zincblende GeSi, carbon in an interstitial position | DD-RSH-CAM | shortest C–Si bond length, q = +1: 1.82 Å | shortest C–Si bond length, q = 0: 1.77 Å | shortest C–Si bond length, q = -1: 1.77 Å
beta-MoSi2 (space group P6222), C on Si's site | DD-RSH-CAM (remark: this charge state isn't settled) | shortest C–Si bond length, q = 0: 1.97 Å | C dopant offset from the lattice site at q = 0: 0.84 Å | shortest C–Si bond length, q = -2: 1.91 Å | C dopant offset from the lattice site at q = -2: 1.20 Å | shortest C–Si bond length, q = -4: 1.83 Å | C dopant offset from the lattice site at q = -4: 1.50 Å